Computed values

Formula & Symmetry & Functional & Remark & E_form [eV atom⁻¹] \\
\hline
BeK2Rb2As2 & R-3m & GGA-PBEsol & - & -0.37 \\
W5TiSb2 & P-4m2 & r2SCAN+SOC & - & 0.28 \\
SnCd2Se3S & Cm & r²SCAN & - & -0.62 \\
InNbTa2 & P4/mmm & WC & doubtful: it includes the strain energy of another functional's geometry & 0.05 \\
Al2AuAgS4 & I-4 & GGA-PBEsol & - & -0.69 \\
Zn2CaSi2 & P6_3/mmc & LDA & - & -0.15 \\
ZnAl2SnO6 & P-3m1 & r2SCAN+D3(BJ) & - & -2.39 \\
SnGaCo & F-43m & RPA@r2SCAN & - & -0.09 \\
TaTi2Ge & Fm-3m & rev-vdW-DF2 & doubtful: it includes the strain energy of another functional's geometry & -0.24 \\
bismuth tantalate & C2/c & r²SCAN & - & -2.38 \\
GaAlInP3 & Cc & GGA-PBEsol & - & -0.39 \\
BaCsCl3 & P4/mbm & PET-OMat-S+D3(BJ) (machine-learned potential) & - & -2.57 \\
SrNbOsGa & F-43m & GGA-PBEsol & - & 0.30 \\
KAcSn2Se4 & I4/mmm & r²SCAN & - & -1.20 \\
Sn2Be2P3As & C2 & SevenNet-0+D3(BJ) (machine-learned potential) & - & -0.23 \\
TlRbSb2S4 & C2 & SG4 & - & -0.46 \\
SnIn3Ag8 & Imm2 & SevenNet-0 (machine-learned potential) & - & -0.04 \\
BaCu2P2 & P4/nmm & GGA-PBEsol & - & -0.57 \\
Cu4HfLi & F-43m & r²SCAN & - & -0.09 \\
SnZrHf2Se8 & P3m1 & r2SCAN+SOC & doubtful: it includes the strain energy of another functional's geometry & -1.27 \\
InSc2N3 & Immm & GGA-PBEsol & - & -1.30 \\
GaNiLa2C & P4/mmm & r2SCAN+rVV10 & - & -0.39 \\
AlGaMg & Imma & AM05 & - & -0.05 \\
Al5Ni2Ru3 & P4/mmm & r²SCAN & - & -0.72 \\